Simulation summary

Calculations on the neutral P_As defect (next to 5 Al and 1 Ga) in GaAl6P3As4 (space group No. 2) (28-atom supercell) with HSEsol yield a near-Fermi-level density of states (DOS, window half-width ≈ 0.4 eV) of 0.295 states/eV per atom.
With HSE06, we obtain for TiNbMo5 (space group No. 42) a near-Fermi-level density of states (DOS, window half-width ≈ 0.4 eV) of 0.631 states/eV per atom.
With PBEsol, we obtain for the Mg_Zn defect (6-fold site) in CaZn2 (space group No. 194) (substitution level 1/24) a near-Fermi-level density of states (DOS, window half-width ≈ 0.4 eV) of 0.476 states/eV per atom.
With r2SCAN, we obtain for the Ge_Al defect in Y2Pt3Al (space group No. 194) (dopant: Ge, 16.7%) a near-Fermi-level density of states (DOS, window half-width ≈ 0.4 eV) of 0.437 states/eV per atom.